wurtzite AlN with Sc on 16.7% of the cation sites, (0001) film at -3% biaxial strain, one quasi-random Al40Sc8N48 cell, lowest unconstrained path found for polarization reversal in 48 formula units by r2SCAN (remark: not checked against measurements) => energy barrier for polarization reversal 80.8 meV per formula unit
polar orthorhombic (Pca21) ZrO2 with Al on 3.12% of the cation sites and F on 1.56% of the anion sites, stress-free, one quasi-random Zr31AlO63F cell, lowest unconstrained path found for polarization reversal in 32 formula units by r2SCAN+rVV10 (remark: not checked against measurements) => energy barrier for polarization reversal 31.5 meV per formula unit
w-AlN:Y with Y at 50% of cation sites, stress-free, single Al24Y24N48 special quasirandom structure, collective polarization reversal through the hexagonal-BN-like intermediate by HSE06 on r2SCAN+rVV10 geometries (remark: not checked against measurements) => energy barrier for polarization reversal 140.5 meV per formula unit
polar orthorhombic (Pca21) ZrO2 with Sc on 3.12% of the cation sites and Ta on 3.12% of the cation sites, stress-free, one quasi-random Zr30ScTaO64 cell, lowest unconstrained path found for polarization reversal in 32 formula units by PBEsol (remark: not checked against measurements) => energy barrier for polarization reversal 38.2 meV per formula unit
polar orthorhombic (Pca21) ZrO2 with In on 12.5% of the cation sites and Nb on 12.5% of the cation sites, stress-free, one quasi-random Zr24In4Nb4O64 cell, uniform polarization reversal with oxygen crossing the cation planes, through Pbcm by PBEsol (remark: not checked against measurements) => energy barrier for polarization reversal 121.9 meV per formula unit, energy of the switched state referenced to the as-built state, dopants staying on the same sites 2.6 meV per formula unit, ferroelectric polarization Ps along c, half of the total reversal 2P_s 67.4 μC cm⁻²
polar Pca2₁ phase of HfO2 with 12.5 cat.% La and 6.25 cat.% Mo, stress-free, one Hf26La4Mo2O64 SQS, homogeneous ferroelectric reversal, oxygen shifting across the cation planes via the Pbcm phase by LDA (remark: not checked against measurements) => energy barrier for polarization reversal 156.8 meV per formula unit, energy of the switched state referenced to the as-built state, dopants staying on the same sites 2.6 meV per formula unit, ferroelectric polarization Ps along c, half of the total reversal 2P_s 73.9 μC cm⁻²
polar orthorhombic Hf0.5Zr0.5O2 (space group 29) with cation-site Ga at 12.5% and compensating O vacancies on 3.12% of the O sublattice, stress-free, one Hf14Zr14Ga4O62 SQS, homogeneous ferroelectric reversal, oxygen shifting across the cation planes via the Pbcm phase by r2SCAN+rVV10 (remark: not checked against measurements; includes an atom's hop to another site) => energy barrier for polarization reversal 141.9 meV per formula unit, energy of the switched state referenced to the as-built state, dopants staying on the same sites 17.8 meV per formula unit, ferroelectric polarization Ps along c, half of the total reversal 2P_s 76.2 μC cm⁻²
ZrO2:Ge (Pca2₁, Ge on 6.25% of cation sites), (111) film with εxx = εyy = 0% in the film plane, one Zr30Ge2O64 SQS supercell, all polar units switched together via the tetragonal phase by r2SCAN+rVV10 (remark: not checked against measurements) => energy barrier for polarization reversal 19.2 meV per formula unit, energy of the switched state referenced to the as-built state, dopants staying on the same sites 10.2 meV per formula unit, ferroelectric polarization Ps along c, half of the total reversal 2P_s 43.6 μC cm⁻², out-of-plane Ps 25.5 μC cm⁻²